Simulation summary

SnHgYb (No. 186), +2% biaxial strain parallel to (0001), zero out-of-plane strain / HSE / calculated band gap 0.00 eV
CuKS (No. 63) / HSE / calculated band gap 3.02 eV
SnLiCsBr₄Cl₂ (No. 5), biaxially strained by -3% in the (001) plane / GGA-PBEsol / calculated band gap 2.19 eV
CoAsO₄ (No. 12), biaxially strained by -2.4% in the (100) plane / LDA+U / calculated band gap 2.10 eV
Mo₅Lu (No. 123) / r²SCAN / calculated band gap 0.00 eV
AuNi2Sn (P4/mmm) / HSE / calculated band gap 0.00 eV
Rh₆Y₂BC (No. 225) / HISS / calculated band gap 0.00 eV
SnTiZrS₆ (No. 156), uniaxially strained by +2% along [112̄0], zero transverse strain / LDA / calculated band gap 0.32 eV
LiRbGeF₆ (No. 149) / HSE / calculated band gap 8.71 eV
AlAcK₂Se₄ (No. 10) / DSH / calculated band gap 2.11 eV
Ga₂CaSi₂ (No. 164) / HSE / calculated band gap 0.00 eV
Mg₂PbSrO₂S₂ (No. 156) / HSE / calculated band gap 3.58 eV